Calculations on the recoil ejection of Ru from the surface of adsorbate-free Ru(10-10) (kick 50° from the outward normal at a random open azimuth to the Ru atom, which has 8 Ru-Ru bonds to the surface and is outermost, 0.92 nm² cell at 0 K) with r2SCAN yield a mean Ru-Ru bond length between it and the surface before the kick of 2.63 Å, a pre-recoil Bader charge QB of the Ru that receives the kick of -0.05 e and an average QTAIM charge of the Ru atoms directly bonded to it before the impulse of -0.01 e.